PBEsol predicts that the (311) surface of Al in Fm-3m (6.1 Å film) has a mean distance to the nearest neighbour of 2.797 Å, a distance between the film's outermost nuclei of 4.781 Å and a shortest distance between two atoms of 2.794 Å.

PBEsol gives the (100) surface of SiWO4 in Cmmm (12.7 Å film) a mean distance to the nearest neighbour of 1.818 Å, a distance between the film's outermost nuclei of 12.26 Å and a shortest distance between two atoms of 1.659 Å.

PBEsol gives emplectite BiCuS2 (010) (film thickness 7.8 Å) a mean distance to the nearest neighbour of 2.307 Å, a distance between the film's outermost nuclei of 6.456 Å and a shortest distance between two atoms of 2.214 Å.

PBE predicts that ordered GaP0.6As0.4 (11-20) in R3m, No. 160 (film thickness 4.0 Å) has a mean distance to the nearest neighbour of 2.340 Å, a distance between the film's outermost nuclei of 2.632 Å and a shortest distance between two atoms of 2.307 Å.